DFT results

| compound | space group | case | method | volume [Å³ per atom] |
|---|---|---|---|---|
| Zn3S2Te | Imm2 | - | r²SCAN | 22.3 |
| RaNa2SiS4 | No. 121 | - | GGA-PBEsol | 24.7 |
| LaO | No. 225 | - | LDA | 16.2 |
| Ge3Si | No. 115 | +3% strain applied along the [001] axis | PET-OMAD-S (machine-learned potential) | 22.2 |
| MoSi2-type AlCr2 | - | -2% strain applied along the [100] axis | SCAN | 12.1 |
| W3Te4 | No. 176 | +1.5% strain applied along the [1-100] axis | GGA-PBEsol | 23.5 |
| Cr2HfSiC4 | No. 156 | - | WC | 11.5 |
| SnGeAs2 | No. 122 | - | vdW-DF3-opt1 | 24.6 |